DFT results

GGA-PBEsol predicts that Li$_{16}$NbOP$_{8}$Ta (R3, No. 146) (biaxial ε$_{∥}$ = +0.5%, (0001) plane) has a volume per atom of 16 A^3/atom.